Simulation summary

compound, space group, system, method, magnetic moment per atom [μB/atom]
L10 PtNi(101), "P4/mmm, no. 123", d_slab = 4.3 Å, r2SCAN meta-GGA, 0.78
Co5Fe(001), "P2/m, no. 10", d_slab = 12.0 Å, GGA-PBEsol, 1.79
D019 MoCo3, P63/mmc, -, r²SCAN+rVV10, 0.46
VTi2HfO8, "Cm, no. 8", -, mBJ, 0.08